Simulation summary

Q: What does r2SCAN give for Ni5 Pt6 Zn1 (Cmmm)?
A: The ρλ product along the least favorable axis is 10.8 ×10⁻¹⁶ Ω m² and the spin polarization of the current is 53 %.

Q: What does r2SCAN give for Ag2 Au2 Ga3 (C2/m)?
A: The ρλ product along the least favorable axis is 23.5 ×10⁻¹⁶ Ω m².